Simulation summary

DFT-HSE06 gives Ni on the La site in hexagonal La2O3 (charge 0, spin 3/2, about C3v symmetry, nucleus: La with 7 O at 2.34 to 2.74 Å, 3.34 Å from the atom with the most spin, mean of 3 alike) (remark: hardly checked against measurements for such a metal; the isotropic part lacks core polarization) an isotropic ¹³⁹La hyperfine coupling a of -1.63 MHz and an axial ¹³⁹La hyperfine coupling b (A∥ = a + 2b) of 0.32 MHz.